With PBEsol on HSE06 geometries, we obtain for a Ge atom occupying a N lattice site in β-N4Si3 (charge +2, spin 1/2, on the N site with 3 Si at a mean 1.73 Å, about C1 symmetry, nucleus: Si with 3 N at 1.70 to 1.71 Å and 1 Ge at 2.23 Å, 2.23 Å from the atom with the most spin) (remark: this charge is never the stable one) a N↑ − N↓ in the atom's Voronoi cell of 0.028 electrons. With r2SCAN on HSE06 geometries, we obtain for an interstitial H atom paired with a N atom occupying an O lattice site in α-quartz O2Si (space group P3_221, #154) (charge +1, spin 1/2, about C1 symmetry, nucleus: Si with 3 O at 1.58 to 1.59 Å and 1 N at 1.80 Å, 1.8 Å from the atom with the most spin, mean of 2 alike) a N↑ − N↓ in the atom's Voronoi cell of -0.009 electrons. Calculations on a W atom occupying a Hf lattice site in monoclinic HfO2 (charge -1, spin 3/2, about C1 symmetry, nucleus: Hf with 7 O at 2.04 to 2.24 Å, 3.15 Å from the atom with the most spin) with DD-PBE0 on HSE06 geometries yield a N↑ − N↓ in the atom's Voronoi cell of 0.007 electrons. With DD-PBE0 on HSE06 geometries, we obtain for In on a lattice site in diamond cubic Si (charge 0, spin 1/2, about Cs symmetry, nucleus: Si with 3 Si at 2.33 to 2.35 Å and 1 In at 2.53 Å, 4.13 Å from the atom with the most spin, mean of 2 alike) (remark: the cell is far too small for this state) a N↑ − N↓ in the atom's Voronoi cell of 0.022 electrons.